1. Hf (P6_3/mmc), Ta impurity: optB86b-vdW on r²SCAN geometries (remark: the same calculation in r2SCAN missed its lab check on differences between solutes) equilibrium activation energy for diffusion by the vacancy mechanism, relative to its most stable site 3.23 eV
2. Os (P6_3/mmc), Ni impurity: DFT-r2SCAN (remark: this method missed its lab check on differences between solutes) equilibrium activation energy for diffusion by the vacancy mechanism, relative to its most stable site 5.87 eV